Computed values

Formula & Case & Functional & Remark & (+1/-1) thermodynamic transition level below the conduction band edge [eV] \\
\hline
F_O in low-density a-InGaZnO$_4$ (4.75 g/cm³) & O site with Ga–O = 1.82 Å and In–O = 2.07, 2.17 Å before defect formation & HSE06 & a learned potential made the glass; not checked against measurements; one site in one model & 0.07 \\